Simulation summary

crystal  symmetry  case  method  remark  result
(101) Sc3RhCo2 surface  P4/mmm, no. 123  5.9 Å slab  r2SCAN  doubtful  N(E) within ~0.2 eV of EF 0.486 states/eV per atom; spin polarisation of the electronic states near the Fermi level 28.84 %
UCoGa5  P4/mmm, no. 123  neutral Co_i center, 28-atom simulation cell  rVV10  doubtful  M_tot per cell 6.707 Bohr magnetons
(110) CaMgYZn surface  F-43m, no. 216  7.8 Å slab  MS1  -  N(E) within ~0.2 eV of EF 1.082 states/eV per atom
CaLaPd4Ge2  P-6m2, no. 187  Al_Ge center, substituted fraction x = 1/8  PBEsol  -  N(E) within ~0.4 eV of EF 0.566 states/eV per atom
CsRbGeCl3Br  Amm2, no. 38  -  GAM  -  cell volume per atom 36.0 A^3/atom
Nb3V8Al  P3m1, no. 156  neutral Al_Nb center (next to 1 Al, 3 Nb and 12 V), 36 atoms per supercell, pure elements as reference  r2SCAN  -  defect formation enthalpy ΔHf 0.36 eV
Au5BiS4  P-1  (100) surface, 8.1 Å film  r2SCAN+SOC  -  ionization potential 5.37 eV
ScPdNiGa  F-43m, no. 216  neutral Ni_Pd center, 32-atom simulation cell  r2SCAN+rVV10  -  N(E) within ~0.4 eV of EF 0.575 states/eV per atom
(10-11) Rh2Co3 surface  R-3m, no. 166  8.9 Å slab  r2SCAN  -  γ_surf 2.36 J/m²
Nb3Mo3AgAl  R3, no. 146  Re_Mo center, 16.7% Re doping  v2-sregTM  -  N(E) within ~0.4 eV of EF 0.964 states/eV per atom
NiV2F12  P-1  sheet, 1 layer  HSE06  -  largest single-site spin moment (m_max) 1.795 Bohr magnetons
(010) InAlSb2 surface  Cm, no. 8  11.2 Å slab  PBEsol  -  nearest-neighbor distance averaged over all atoms 2.834 angstrom; geometric slab thickness excluding atomic radii 9.399 angstrom; minimum interatomic distance 2.760 angstrom
Mg13Ag2  P-1  Cu substituting for Ag, 1 in 6  r2SCAN  -  substitution energy 0.41 eV
PtNi2Cu3Al6  Fmm2  Fe substituting for Cu (next to 8 Al, 4 Cu and 2 Ni), 1 in 6  HSEsol  -  N(E) within ~0.4 eV of EF 0.212 states/eV per atom; spin polarisation of the electronic states near the Fermi level -7.94 %; M_tot per cell 2.051 Bohr magnetons; largest single-site spin moment (m_max) 2.040 Bohr magnetons
Ti6CuGa2  P-62m, no. 189  Hf_Ti center (12-fold site), substituted fraction x = 1/18  HSE06  -  N(E) within ~0.4 eV of EF 0.719 states/eV per atom
(110) Zr3Fe2Ir surface  P4/mmm, no. 123  9.0 Å slab  LDA  doubtful: it includes the strain energy of another functional's geometry  γ_surf 2.39 J/m²
strontium thiogallate (SrGa2S4)  I422, no. 97  -  r2SCAN  -  C33 122.6 GPa; C44 24.67 GPa; Voigt-Reuss-Hill Poisson ratio ν_VRH 0.239; polycrystalline longitudinal sound velocity 4.539 km/s; transverse sound velocity vt of the polycrystalline aggregate 2.657 km/s; θD from elastic constants 305.1 K
GaAlSSe2  Cc, no. 9  neutral Al_Ga center, 30-atom simulation cell  PBE0-1/3  -  computed largest gap near EF 4.582 eV; computed energy separation between the highest filled and lowest empty states 4.582 eV
(11-20) Ca4MgTe5 surface  R-3m, no. 166  8.8 Å slab  HSE06  -  computed E_gap 2.51 eV
YNi2Al2  I4/mmm  (100) surface, 3.9 Å film  LDA  doubtful: it includes the strain energy of another functional's geometry  γ_surf 1.85 J/m²
TiCoAl  I4mm  (100) surface, 5.6 Å film  HISS  -  WF 3.47 eV
La2TiRh4Si3  C222, no. 21  As_Si center (4-fold site), substituted fraction x = 1/9  SOGGA  doubtful: it includes the strain energy of another functional's geometry  substitution energy 0.00 eV
Sc4GeO8  C2/m  (100) surface, 15.1 Å film  r2SCAN+D3(BJ)-ATM  -  electron affinity (EA) 4.78 eV
SrPt3Al2  P6/mmm, no. 191  -  PBEsol+SOC  -  N(E) within ~0.4 eV of EF 0.315 states/eV per atom